* CuTiGe [Pnma], (010) surface, 3.8 Å film: PET-MAD-S 1.6 (machine-learned potential) surface energy 1.74 J/m²
* Fe₂ZrO₅ [#63], neutral zirconium-on-iron antisite (ZrFe), 48-atom cell: r²SCAN avg. 1NN radial relaxation around the defect (+ outward, − inward) 0.038 Å, maximum displacement of a host atom from its unrelaxed position 0.097 Å
* Fe₆Co₂N [#139]: r²SCAN total magnetic moment per atom 2.24 μB per atom
* theta-Al2O3 [C2/m], Er substituting for Al (4-fold site), 1 in 24: r²SCAN (remark: doubtful) calculated largest energy gap near the Fermi level 2.923 eV; vs measured: undoped Al2O3 (θ, C2/m): band gap = 7.4 eV
* BaPd₂GaSb [#129]: PBEsol calculated energy band gap 0.00 eV
* AuCu₅ [#65]: HSE06 density of states within about 0.2 eV of the Fermi energy 0.240 states/eV per atom
* Mg₃PtAu₂ [#123]: r²SCAN cell volume per atom 16.8 Å^3/atom
* ordered GaTe₀.₃₇₅Se₀.₆₂₅ [#6], neutral tellurium self-interstitial (Teᵢ), 32-atom cell, from the pure elements: rev-vdW-DF2 (remark: doubtful: it includes the strain energy of another functional's geometry) energy of formation 2.02 eV
* SrCa6Mg2 [P4/mmm]: PBEsol density of states within about 0.4 eV of the Fermi energy 1.125 states/eV per atom
* CaGe₂O₅ [#2], tungsten dopant on a calcium site (WCa), 1 in 4: r²SCAN+D3(BJ) energy of substitution 8.96 eV
* Sc₂Pt₂Ga [#71]: r²SCAN+SOC density of states within about 0.2 eV of the Fermi energy 0.539 states/eV per atom
* Ba3Mn2WO9 [P-3m1], neutral O vacancy (next to 1 Mn and 1 W), 30-atom cell: r²SCAN avg. 1NN radial relaxation around the defect (+ outward, − inward) 0.107 Å, maximum displacement of a host atom from its unrelaxed position 0.150 Å
* ordered PdIn₀.₅Al₀.₅, (110)-oriented film, about 9 Å thick: rMS-RPBEl E_vac − EF 4.50 eV
* Ruddlesden-Popper distrontium titanate [#139], (1 0 0) surface plane, 5.8 Å film: HSE06 conduction band minimum below the vacuum level 1.34 eV
* MgHg₃Se₂Te₂ [#35], sulfur dopant on a selenium site (SSe), 1 in 8: SCAN+rVV10 (remark: doubtful: it includes the strain energy of another functional's geometry) energy of substitution -0.10 eV
* RuSn₅Pb₃ [#189]: MACE-MPA-0 (machine-learned potential) (remark: doubtful: the cell and its end members may not have kept one structure) enthalpy of mixing ΔH_mix from the P6̄2m end members RuSn₈ and RuPb₈ -11.46 meV per atom